When CuNiBa2As2 (space group P-6m2) is calculated with r2SCAN meta-GGA (remark: doubtful: two programs disagree under PBEsol), the ρλ along the c-axis is 6077 10⁻¹⁶ Ω m².
We ran r2SCAN meta-GGA on Cu2La2SbP (space group P-6m2) (at the lattice parameters of La2Pt2SbP) and found that its ρλ along the c-axis is 24.77 10⁻¹⁶ Ω m².
When InSrBa2O (space group P4/mmm) is calculated with r2SCAN meta-GGA, the ρλ along the c-axis is 17.94 10⁻¹⁶ Ω m².
We ran DFT (PBEsol) on InScC (space group R-3m) (at the lattice parameters of ScInO) and found that its ρλ along the c-axis is 20.62 10⁻¹⁶ Ω m².
When AlPdO2 (space group R-3m) is calculated with r2SCAN meta-GGA, the ρλ along the c-axis is 329.4 10⁻¹⁶ Ω m².
We ran r2SCAN meta-GGA on GaPt4Ge (space group P4/mmm) and found that its ρλ along the c-axis is 17.94 10⁻¹⁶ Ω m².
When Sn2AuPd2 (space group P3m1) is calculated with r2SCAN meta-GGA, the ρλ along the c-axis is 23.00 10⁻¹⁶ Ω m².
When Ga2Rh3Ca (space group P6/mmm) is calculated with DFT (PBEsol), the ρλ along the c-axis is 6.177 10⁻¹⁶ Ω m², the VRH Poisson's ratio is 0.296, the polycrystalline longitudinal elastic wave velocity v_l is 5.386 km/s, the polycrystalline shear wave velocity is 2.899 km/s and the Θ_D (elastic) is 376.0 K.